| Compound | Symmetry | System | Method | Remark | Result |
|---|---|---|---|---|---|
| hcp Sc | #194 | at p = 3 GPa | MACE-MPA-0 (machine-learned potential) | - | lowest q = 0 optical phonon frequency ν_opt (minus sign if imaginary) 149.1 cm-1 |
| B1 YBi | - | - | r²SCAN | without LO-TO splitting | highest Γ-point phonon frequency 139 cm-1 |
| MgCd2SnO4 | P3m1 | on the lattice of MgCd2ZnO4 | r²SCAN | - | density of states N(E) averaged over approximately EF ± 0.2 eV 0.094 states/eV per atom |
| InGaAlP3 | Cm | Cm order with 57% unlike pairs | PBE | - | density ρ 3.730 g cm⁻³; average nearest-neighbour interatomic distance 2.408 Å; unit-cell parameter a 6.924 Å; lattice parameter b 12.00 Å; cell length c 6.925 Å; conventional-cell β 109.5 deg |
| Ti6Co7Al16 | #225 | - | PBE | - | unit-cell parameter a 11.77 Å |
| CdTe5 | #53 | - | PBE+D3(BJ) | - | computed band gap 0.00 eV |
| HfZr3S8 | #12 | - | PET-OMAD-S (machine-learned potential) | - | mean atomic volume 18.5 Å3/atom |
| Au3Ag3Sn2 | #99 | at p = 10 GPa | PBE | - | mean atomic volume 18.1 Å3/atom |
| NiZnInBi | #156 | - | PBEsol | - | mean atomic volume 19.9 Å3/atom |
| NaAgCl2 | P4/mmm | +2.4% biaxial strain in the (110) plane | PBE | - | computed Eg^dir 3.359 eV |
| cubic K2SnBr6 | #225 | -0.8% (001) biaxial strain | PBE0@PBE | - | computed Eg^dir 2.930 eV |
| Y3In2Al2GaN8 | #8 | uniaxial [100] strain of -1.2% | r²SCAN | - | mean atomic volume 12.0 Å3/atom |
| CsCl-type LiPb | - | - | PBE | - | bulk modulus B 32 GPa |
| K2CoF5 | #12 | - | PBE+U | - | unit-cell parameter a 13.00 Å; lattice parameter b 5.864 Å; cell length c 7.370 Å; conventional-cell β 117.1 deg |
| CSiO4 | #4 | - | PBEsol | - | mean atomic volume 9.9 Å3/atom |
| IrCu6Al | #166 | - | WC | - | density of states N(E) averaged over approximately EF ± 0.2 eV 0.499 states/eV per atom |
| MoN | #194 | biaxially strained by +1.6% in the (10-10) plane, cell otherwise fixed | PET-OMat-S (machine-learned potential) | - | energy relative to the unstrained structure 13.68 meV/atom; mean in-plane normal stress in the tension-positive convention 13.04 GPa |
| Cd2SSe | #156 | - | PBE | - | enthalpy of formation -0.62 eV/atom |
| In2AlAs3 | P3m1 | - | PET-OMAD-S+D3(BJ) (machine-learned potential) | - | bulk modulus B 63 GPa |
| TaMoN2 | #156 | - | AM05 | - | computed band gap 0.00 eV |
| Cu2ZnGeTe4 | #82 | -1.6% (001) biaxial strain | PBEsol | - | computed band gap 0.00 eV |
| RbInSe | #63 | - | WC | - | mean atomic volume 31.0 Å3/atom |
| Si4Ge3Sn | Pmm2 | - | PBEsol | doubtful: the gap is so narrow that the bands may be crossed or inverted | computed Eg^dir 0.077 eV |
| AlAg | #12 | +0.5% (100) biaxial strain | PBE | - | first-shell Ag bond distance (max.) 3.017 Å; out-of-plane strain ε⊥ for the (100) orientation -0.788 % |
| Sc6GaC2Bi | P4/mmm | +1% uniaxial strain along [001] | PBEsol | - | mean atomic volume 18.0 Å3/atom |
| LiZnAuSn | #216 | with the lattice vectors of LiScAuSn | r²SCAN | - | average nearest-neighbour interatomic distance 2.885 Å; mean distance between the zinc site and the 8 closest atoms 2.885 Å |
| Fe5Co4Ni | #123 | - | EAM (force field) | - | lowest q = 0 optical phonon frequency ν_opt (minus sign if imaginary) 88.09 cm-1 |
| Sn3SSeTe | #5 | C2 atomic arrangement with 71% mixed pairs | PBE | - | enthalpy of formation -0.35 eV/atom |
| γ-NaFeO2 | - | starting from the P41212 structure | optB86b-vdW | not the ground state | computed band gap 0.00 eV |
| Fe2Cu2InAl | #187 | - | PBE | - | magnetization M 0.76 μ_B/atom |
| KLaTi2O6 | Pmm2 | +3.6% shear strain between [001] and [010] | PBE | - | computed band gap 1.79 eV |
| CoAg | #156 | FM spin arrangement | PBEsol | - | mean atomic volume 13.7 Å3/atom |